DFT results

compound  symmetry  method  remark  average electron effective mass [m₀]
TlClBr<sub>2</sub>  P1  rVV10  -  0.31
Sb<sub>2</sub>Se<sub>2</sub>BrCl  Cm  BEEF-vdW  -  0.34
CsAg2Br3  Immm  MS1  -  0.31
GaAl<sub>2</sub>P<sub>2</sub>As  I-4m2  DFT-PBEsol  doubtful  0.33
indium gallium aluminum nitride (InGa<sub>2</sub>Al<sub>2</sub>N<sub>5</sub>)  I-4m2  DFT-r2SCAN  -  0.22
Mg<sub>5</sub>SSe<sub>4</sub>  R3m  DFT-PBEsol  -  0.20
cesium sodium lanthanum chloride (CsNa<sub>2</sub>LaCl<sub>6</sub>)  R3  DFT (LDA)  doubtful  6.16
Zn<sub>3</sub>SeTe<sub>2</sub>  P3m1  DFT-HSE06  -  0.14
Mg<sub>2</sub>SnSiP<sub>4</sub>  I-4  DFT-r2SCAN  doubtful  0.48
triclinic AgInCl3Br  P1  DFT-r2SCAN  -  0.50
Y<sub>4</sub>Te<sub>3</sub>Se<sub>3</sub>S  C2  DFT (LDA)  -  0.37
barium indium oxide (Ba<sub>2</sub>In<sub>2</sub>O<sub>5</sub>)  P4/mmm  DFT-r2SCAN  -  0.22
beryllium cadmium telluride (Be<sub>2</sub>Cd<sub>3</sub>Te<sub>5</sub>)  I-4m2  TASK  -  0.19
cesium tin gallium fluoride (CsSnGaF<sub>6</sub>)  P1  SG4  -  0.95
beryllium lithium chloride (BeLi<sub>2</sub>Cl<sub>4</sub>)  I-42m  DFT-HSE06  -  0.49
Ga<sub>2</sub>SSe<sub>2</sub>  Imm2  DFT-PBEsol  -  0.15
Bi<sub>2</sub>H<sub>2</sub>ClI<sub>3</sub>  P3m1  DFT (LDA)  -  0.28
SrSi<sub>4</sub>O<sub>9</sub>  P-6c2  DFT-r2SCAN  -  0.53
lutetium scandium vanadium oxide (LuScV<sub>2</sub>O<sub>8</sub>)  I-4m2  AM05  -  1.08
RbHgBiBr<sub>5</sub>Cl  P1  DFT-PBEsol  -  0.75
Pb3Hf2TiO9  P3m1  DFT-r2SCAN  -  1.67
sodium gallium selenide (NaGaSe<sub>2</sub>)  I-42d  DFT-r2SCAN  -  0.24
La<sub>4</sub>Te<sub>2</sub>Se<sub>2</sub>HF<sub>3</sub>  Cm  DFT-PBEsol  -  0.28
beryllium magnesium telluride (BeMg<sub>3</sub>Te<sub>4</sub>)  I-42m  DFT (LDA)  -  0.17